DFT-HSE06 gives monoclinic PaK₂Cl₆ in P2₁/c, No. 14 a calculated min. direct gap of 3.45 eV and a calculated band gap including spin-orbit coupling of 3.21 eV.

DFT-r2SCAN gives cubic La₃SbN in Pm-3m, No. 221 an E_f of -1.23 eV/atom.

r2SCAN+rVV10 predicts that Tb19As7Se18 in P1 has a volume of 27.6 A^3/atom.

DFT-r2SCAN predicts that InAlF6 in R-3 has a r2SCAN electronic dielectric constant of 2.14.